Formula & Space group & Case & observed & Theory & Remark & Result \\
\hline
InGaAsBi & I2$_{1}$2$_{1}$2$_{1}$ & - & - & r2SCAN+D3(BJ) & doubtful: it includes the strain energy of another functional's geometry & E$_{f}$ -0.16 eV per atom \\
Rb$_{2}$KAu$_{3}$Sb$_{2}$ & R$\bar{3}$m & P = 2 GPa & - & r2SCAN-L & - & average volume per atom 30.4 Å^3/atom \\
CdPbSn$_{2}$S$_{3}$Se & Pm & lattice parameters set to PbGeSn$_{2}$S$_{3}$Se values & - & PBEsol & - & average nearest-neighbor distance 2.767 Å; ⟨d$_{NN}$⟩ (Cd site, 3-fold coordination) 2.686 Å \\
GaAlB2N4 & R3m & - & - & BLYP & - & reciprocal of the direction-averaged inverse hole effective mass 0.650 m0 \\
L21 TaFe$_{2}$Al & - & P = 8 GPa & - & GLLB-SC & - & calculated E$_{gap}$ 0.82 eV \\
Ga$_{2}$Sb & P6$_{3}$/mmc & - & - & r2SCAN & doubtful & mean density of states in a window of roughly ±0.2 eV centred on E$_{F}$ 0.367 states/eV per atom \\
SnZr$_{2}$S$_{3}$Se$_{3}$ & P3m1 & - & - & vdW-DF3-opt2 & - & E$_{f}$ -1.18 eV per atom \\
PbSi4C5 & P3m1 & - & - & r2SCAN & - & average volume per atom 11.7 Å^3/atom \\
cubic WO$_{3}$ & - & - & - & PBEsol+SOC & without LO-TO splitting & ω$_{max}$(Γ) 574 cm^-1 \\
WSSe & C2/m & - & - & optPBE-vdW & - & mean density of states in a window of roughly ±0.2 eV centred on E$_{F}$ 0.385 states/eV per atom \\
GaSb-I & - & (111) in-plane biaxial strain of +2.4% & unstrained GaSb (F-43m): band gap = 0.67 eV (direct) & r2SCAN & doubtful: the gap is so narrow that the bands may be crossed or inverted & calculated E$_{gap}$ 0.11 eV \\
Ca$_{2}$SnF$_{8}$ & C2/m & - & - & HSE06 & - & calculated E$_{gap}$ 7.10 eV \\